DFT results

ordered Cs0.5K0.5Cl in P4/mmm, no. 123 by DFT-PBE => highest zone-center phonon frequency of the computed cell 137.7 cm⁻¹